First-principles data

At the r2SCAN meta-GGA level, HfIrCu (Cmcm) shows a V/N of 16.1 Å^3/atom.
At the r2SCAN meta-GGA level, yttrium oxytelluride (I4/mmm, no. 139) shows a V/N of 19.2 Å^3/atom.